DFT-PBE predicts that HfO2 (P42/nmc, #137) (under biaxial strain of +1.5% in the (110) plane) has a strain normal to the (110) plane of -0.584 %.